Simulation summary

silicon–silicon bond cleavage of SiH3–SiH3 by water in aqueous solution, modelling silicon, no further explicit solvent waters, etchant at 1 M, direct pathway, no adduct | PBE0-D3(BJ)/SMD//B3LYP-D4 (remark: this method missed its lab check; the change with temperature is unreliable) | log10(k_Eyring/s⁻¹) per bond at 80 °C in pure water -13.6 | log10(k_Eyring/s⁻¹) per bond at 160 °C in pure water -9.5
aqueous Ti(OH)2F-OTi(OH)3 + HCl reaction (Ti–O cleavage, TiO2 cluster model), 3 extra explicit H2O, [preassociated etchant] = 1 M, via initial coordination of the entering group to the metal | LC-ωPBE-D3(BJ)/SMD//B3LYP-D4 (remark: this method missed its lab check; the change with temperature is unreliable; a lower path may exist; the metal has fewer neighbors than in many solids, so may react far more easily than its film; the metal may hold too few waters; ωB97M-V's barriers on metals are below measured ones; forms with a further bridge, which can be much lower, were left out) | log10 of the Eyring rate constant per bond (s⁻¹) at 80 °C and 1 M preassociated etchant 5.9
breaking of the silicon-silicon bond in Si(SiH3)(OH)2-SiH3 (a molecular model of silicon) by the HF2⁻ ion in water, 1 M etchant, 6 more waters treated explicitly, associative channel | r2SCAN-D4/SMD//B3LYP-D4 (remark: this method missed its lab check; the change with temperature is unreliable) | base-10 logarithm of the per-bond Eyring rate in s⁻¹ at 80 °C and an etchant concentration of 1 mol L⁻¹ 3.4
the aqueous cleavage of the Si-Si bond of SiF3-SiH2F (a cluster model of silicon) by water, 3 further explicit waters, in pure water, associative path | r2SCAN-D4/SMD//B3LYP-D4 (remark: this method missed its lab check; the change with temperature is unreliable) | log10(k_Eyring/s⁻¹) per bond at 80 °C in pure water 0.0 | log10(k_Eyring/s⁻¹) per bond at 160 °C in pure water 0.8
aqueous Zr(OH)3-OZr(OH)3 + H3PO4 reaction (Zr–O cleavage, ZrO2 cluster model), 3 additional explicit H₂O, etchant at 1 mol L⁻¹, path starting with binding of the new group at the metal center | r2SCAN-D4/SMD//B3LYP-D4 (remark: this method missed its lab check; the change with temperature is unreliable; the metal has fewer neighbors than in many solids, so may react far more easily than its film; the metal may hold too few waters; ωB97M-V's barriers on metals are below measured ones; forms with a further bridge, which can be much lower, were left out) | base-10 logarithm of the per-bond Eyring rate in s⁻¹ at 80 °C and an etchant concentration of 1 mol L⁻¹ 5.6 | base-10 logarithm of the per-bond Eyring rate in s⁻¹ at 160 °C and an etchant concentration of 1 mol L⁻¹ 7.0
aqueous-phase Si–Sb bond cleavage of SiH2(OH)–SbH2 by the NH2O⁻ anion (cluster model of Si doped with Sb), 1 M etchant, 3 more waters treated explicitly, associative channel | r2SCAN-D4/SMD//B3LYP-D4 (remark: this method missed its lab check; the change with temperature is unreliable) | base-10 logarithm of the per-bond Eyring rate in s⁻¹ at 80 °C and an etchant concentration of 1 mol L⁻¹ 7.6
aqueous HF/H3O⁺ cleavage of the Ge–Ge bond in Ge(GeH3)3–GeH3, a cluster model for germanium, explicit solvation +3 H2O, 1 M etchant, components pre-bound, dissociative mechanism | ωB97M-V/C-PCM//B3LYP-D4 (remark: this method missed its lab check; the change with temperature is unreliable; ωB97M-V's barriers for Ge and SiGe are far above those from measured etch rates) | log10 of the Eyring rate constant per bond (s⁻¹) at 80 °C and 1 M preassociated etchant -19.0
Si-O bond breaking by acid hydrolysis (H3O⁺, aqueous) in the Si(OH)3-OSiH3 cluster model of SiO2, 1 M etchant, 4 more waters treated explicitly, associative channel | r2SCAN-D4/SMD//B3LYP-D4 (remark: this method missed its lab check; the change with temperature is unreliable; probably too high, as the hydronium must stay beside the bond) | base-10 logarithm of the per-bond Eyring rate in s⁻¹ at 80 °C and an etchant concentration of 1 mol L⁻¹ -0.2 | base-10 logarithm of the per-bond Eyring rate in s⁻¹ at 160 °C and an etchant concentration of 1 mol L⁻¹ 0.3
the aqueous cleavage of the Si-Si bond of SiH3-SiH3 (a cluster model of silicon) by NH2O⁻, 3 further explicit waters, etchant at 1 mol/L, associative path | DLPNO-CCSD(T)/CBS//B3LYP-D4 plus ωB97M-V/SMD solvation (remark: this method missed its lab check; the change with temperature is unreliable) | base-10 logarithm of the per-bond Eyring rate in s⁻¹ at 80 °C and an etchant concentration of 1 mol L⁻¹ 4.4
the aqueous oxidation of the Si-Si bond of SiH2-Si on an edge of a ten-atom cage cut from silicon and capped with H, as on a (100) face (a cluster model of silicon) by H2O2 with NH3, 3 further explicit waters, etchant at 1 mol/L, its parts already together, multistep oxidation | r2SCAN-D4/SMD//B3LYP-D4 (remark: this method missed its lab check; the change with temperature is unreliable) | log10 of the Eyring rate constant per bond (s⁻¹) at 80 °C and 1 M preassociated etchant 3.4
Sn-O bond breaking by acid hydrolysis (H3O⁺, aqueous) in the Sn(OH)3-OSn(OH)3 cluster model of SnO2, 2 more waters included explicitly, 1 mol dm⁻³ etchant, proceeds by hydrolysis | r2SCAN-D4/SMD//B3LYP-D4 (remark: this method missed its lab check; the change with temperature is unreliable; rough, as its top isn't a saddle; the metal has fewer neighbors than in many solids, so may react far more easily than its film; the metal may hold too few waters; ωB97M-V's barriers on metals are below measured ones; forms with a further bridge, which can be much lower, were left out) | base-10 logarithm of the per-bond Eyring rate in s⁻¹ at 80 °C and an etchant concentration of 1 mol L⁻¹ 6.1 | base-10 logarithm of the per-bond Eyring rate in s⁻¹ at 160 °C and an etchant concentration of 1 mol L⁻¹ 7.4
Ge-O bond breaking by acid hydrolysis (H3O⁺, aqueous) in the Ge(OGeH3)2(OH)-OGeH3 cluster model of GeO2, 1 M etchant, 3 more waters treated explicitly, associative channel | r2SCAN-D4/SMD//B3LYP-D4 (remark: this method missed its lab check; the change with temperature is unreliable; probably too high, as the hydronium must stay beside the bond) | base-10 logarithm of the per-bond Eyring rate in s⁻¹ at 80 °C and an etchant concentration of 1 mol L⁻¹ 5.2 | base-10 logarithm of the per-bond Eyring rate in s⁻¹ at 160 °C and an etchant concentration of 1 mol L⁻¹ 4.6
aqueous ScCl2(H2O)-NHSc(OH)2(H2O) + OH⁻ reaction (Sc–N cleavage, ScN cluster model), 3 more waters included explicitly, 1 mol dm⁻³ etchant, proceeds by hydrolysis | ωB97M-V/C-PCM//B3LYP-D4 (remark: this method missed its lab check; the change with temperature is unreliable; the metal has fewer neighbors than in many solids, so may react far more easily than its film; the metal may hold too few waters; ωB97M-V's barriers on metals are below measured ones; forms with a further bridge, which can be much lower, were left out) | base-10 logarithm of the per-bond Eyring rate in s⁻¹ at 80 °C and an etchant concentration of 1 mol L⁻¹ 3.5
aqueous oxidation of the Si-Si bond of SiH(OSiH3)(SiH3)-SiH3 (a cluster model of silicon's native oxide) by H2SO5, 3 additional explicit water molecules, 1 M preassociated etchant, stepwise oxidation | LC-ωPBE-D3(BJ)/SMD//B3LYP-D4 (remark: this method missed its lab check; the change with temperature is unreliable) | log10 of the Eyring rate constant per bond (s⁻¹) at 80 °C and 1 M preassociated etchant -6.7 | log10 of the Eyring rate constant per bond (s⁻¹) at 130 °C and 1 M preassociated etchant -5.4
the aqueous cleavage of the Si-N bond of Si(OSiH3)2(NH2)-NHSiH3 (a cluster model of silicon oxynitride) by water (helped by NH3), 3 further explicit waters, etchant at 1 mol/L, associative path | ωB97M-V/C-PCM//B3LYP-D4 (remark: this method missed its lab check; the change with temperature is unreliable; probably overstates the barrier, as another protonated group would leave first; ωB97M-V's Si-N barriers are far below those from measured etch rates) | base-10 logarithm of the per-bond Eyring rate in s⁻¹ at 80 °C and an etchant concentration of 1 mol L⁻¹ 1.8
aqueous-phase reaction SiH(GeH3)2-OH + OH⁻ breaking the Si-O bond (cluster model of SiGe), 1 M etchant, 3 more waters treated explicitly, associative channel | PBE0-D3(BJ)/SMD//B3LYP-D4 (remark: this method missed its lab check; the change with temperature is unreliable) | base-10 logarithm of the per-bond Eyring rate in s⁻¹ at 80 °C and an etchant concentration of 1 mol L⁻¹ 3.4
SiF3-Ge(SiH3)3 + HO2⁻ reaction in aqueous solution (Si–Ge bond oxidation, SiGe cluster model), stepwise oxidation mechanism, 3 additional explicit waters, etchant concentration 1 mol/L | PBE0-D3(BJ)/SMD//B3LYP-D4 (remark: this method missed its lab check; the change with temperature is unreliable; ωB97M-V's barriers for Ge and SiGe are far above those from measured etch rates) | base-10 logarithm of the per-bond Eyring rate in s⁻¹ at 80 °C and an etchant concentration of 1 mol L⁻¹ 8.0
the aqueous cleavage of the Si-N bond of SiF3-N(CH3)2 (a cluster model of SiCN) by OH⁻, 3 further explicit waters, etchant at 1 mol/L, associative path | PBE0-D3(BJ)/SMD//B3LYP-D4 (remark: this method missed its lab check; the change with temperature is unreliable; ωB97M-V's Si-N barriers are far below those from measured etch rates) | base-10 logarithm of the per-bond Eyring rate in s⁻¹ at 80 °C and an etchant concentration of 1 mol L⁻¹ 4.2
the aqueous cleavage of the Ge-Si bond of Ge(OH)F2-SiH3 (a cluster model of SiGe) by OH⁻, 3 further explicit waters, etchant at 1 mol/L, associative path | ωB97M-V/C-PCM//B3LYP-D4 (remark: this method missed its lab check; the change with temperature is unreliable; ωB97M-V's barriers for Ge and SiGe are far above those from measured etch rates) | base-10 logarithm of the per-bond Eyring rate in s⁻¹ at 80 °C and an etchant concentration of 1 mol L⁻¹ -8.7
aqueous-phase reaction of HF plus H3O⁺ with the aluminum silicate model cluster Al(OH)2(H2O)–OSi(OH)3 that breaks the Al–O bond, 3 extra explicit H2O, [preassociated etchant] = 1 M, via initial coordination of the entering group to the metal | DLPNO-CCSD(T)/CBS//B3LYP-D4 plus ωB97M-V/SMD solvation (remark: this method missed its lab check; the change with temperature is unreliable; the metal has fewer neighbors than in many solids, so may react far more easily than its film; the metal may hold too few waters; ωB97M-V's barriers on metals are below measured ones; forms with a further bridge, which can be much lower, were left out) | log10 of the Eyring rate constant per bond (s⁻¹) at 80 °C and 1 M preassociated etchant 2.3
oxidative reaction of CH3C(O)OOH with the Si–H bond of Si(SiH3)3–H (a molecular model of silicon) in aqueous medium, one-step oxidation pathway at c_etchant = 1 M, model with 3 additional explicit H₂O | PBE0-D3(BJ)/SMD//B3LYP-D4 (remark: this method missed its lab check; the change with temperature is unreliable; another saddle is lower in this method) | base-10 logarithm of the per-bond Eyring rate in s⁻¹ at 80 °C and an etchant concentration of 1 mol L⁻¹ -7.1
cleavage of the V–O bond by H2O2 (O–O bond retained) in water for the VO(OH)2-OVO(OH)2 cluster model of V2O5, 3 additional explicit H₂O, etchant at 1 mol L⁻¹, path starting with binding of the new group at the metal center | PBE0-D3(BJ)/SMD//B3LYP-D4 (remark: this method missed its lab check; the change with temperature is unreliable; the metal has fewer neighbors than in many solids, so may react far more easily than its film; the metal may hold too few waters; ωB97M-V's barriers on metals are below measured ones; forms with a further bridge, which can be much lower, were left out) | base-10 logarithm of the per-bond Eyring rate in s⁻¹ at 80 °C and an etchant concentration of 1 mol L⁻¹ 4.5
aqueous cleavage of the Si-O bond of Si(OH)3-OC2H5 (a cluster model of deposited SiO2) by HF with H3O⁺, 3 more waters included explicitly, 1 mol dm⁻³ etchant with its components already associated, proceeds associatively | ωB97M-V/C-PCM//B3LYP-D4 (remark: this method missed its lab check; the change with temperature is unreliable) | log10 of the Eyring rate constant per bond (s⁻¹) at 80 °C and 1 M preassociated etchant 1.5
the aqueous oxidation of the Si-H bond of Si(SiH3)F2-H (a cluster model of silicon) by H2O2 with HF, 3 further explicit waters, etchant at 1 mol/L, its parts already together, multistep oxidation | DLPNO-CCSD(T)/CBS//B3LYP-D4 plus ωB97M-V/SMD solvation (remark: this method missed its lab check; the change with temperature is unreliable) | log10 of the Eyring rate constant per bond (s⁻¹) at 80 °C and 1 M preassociated etchant -1.5